First-principles data

HZO (HfZrO₄) (Pc), F-on-O substitution complexed with a Ti-on-Hf substitution, polar orthorhombic phase, Hf and Zr in alternate (001) planes, charge 0, spin 1/2, on the O site with 2 Hf and 1 Zr at a mean 2.11 Å, about C1 symmetry, nucleus: Zr with 7 O at 2.04 to 2.25 Å, 3.35 Å from the atom with the most spin by DD-PBE0 on HSE06 geometries (remark: hardly checked against measurements for such a metal; the isotropic part is numerically unsure by about 3 MHz; the isotropic part lacks core polarization) -> isotropic component of the ⁹¹Zr hyperfine tensor -7.18 MHz
zircon-type ZrSiO₄, F-on-O substitution, charge 0, spin 1/2, about Cs symmetry, nucleus: Zr with 8 O at 2.12 to 2.31 Å, 3.63 Å from the atom with the most spin by PBEsol on HSE06 geometries (remark: hardly checked against measurements for such a metal; this charge is never the stable one; much of the isotropic part may be the PAW potential's error; the isotropic part is numerically unsure by about 3 MHz; the orbital term is left out, and may be large; the isotropic part lacks core polarization) -> isotropic component of the ⁹¹Zr hyperfine tensor -11.5 MHz
monoclinic ZrO2 (P21/c), S on O's site, charge +1, spin 1/2, on the O site with 3 Zr at a mean 2.09 Å, about C1 symmetry, nucleus: Zr with 6 O at 2.07 to 2.20 Å and 1 S at 2.47 Å, 2.47 Å from the atom with the most spin by DD-PBE0 on HSE06 geometries (remark: this charge is never the stable one; the isotropic part is numerically unsure by about 3 MHz; the isotropic part lacks core polarization) -> isotropic component of the ⁹¹Zr hyperfine tensor 8.46 MHz